DFT results

compound & symmetry & case & functional & remark & result \\
\hline
ordered Ga₁.₅Al₀.₅O₃ & R3 & neutral point defect V_Al, 40-atom cell & PBE+D3(BJ) & - & total magnetization of the cell 3 μB; maximum site-projected spin moment 0.420 μB \\
Mg2Zn3CdSSe5 & P3m1 & - & PBE+D3(BJ) & doubtful: it includes the strain energy of another functional's geometry & formation energy from the elements -0.81 eV atom⁻¹ \\
PbSiC2 & P63mc & (11-20) surface, 8.5 Å film & DFT (PBE) & - & electron work function 4.70 eV \\
half-Heusler PtSnTi & F-43m & point defect La_Ti, 1 in 8 & r2SCAN+rVV10 & doubtful: the moment doesn't fit the electron count, so bands are partly filled on this k-mesh & computed largest spacing between adjacent energy levels near the Fermi level 0.781 eV; computed energy gap between occupied and unoccupied states 0.000 eV \\
CN₂Ta₂W(010) surface & Amm2 & 4.4 Å film & PET-MAD-S 1.6 (machine-learned potential) & - & surface formation energy 3.50 J/m^2 \\
ordered Ta₀.₂₅Nb₀.₇₅C & Pm-3m & - & DFT (r2SCAN) & doubtful & density of states within about 0.4 eV of the Fermi energy 0.334 states/eV per atom \\
ordered Sn₀.₅Ge₀.₅Se & P2₁/m & - & rev-vdW-DF2 & - & lattice parameter a 4.415 Å; cell length b 4.053 Å; c 11.43 Å; mass per unit volume 5.674 g/cc; average nearest-neighbor distance 2.652 Å; β (conventional cell) 90.75 degrees \\
W2AlGaB2 & C2 & Zn substituting for Al, 1 in 5 & DFT (r2SCAN) & - & substitution energy 0.47 eV \\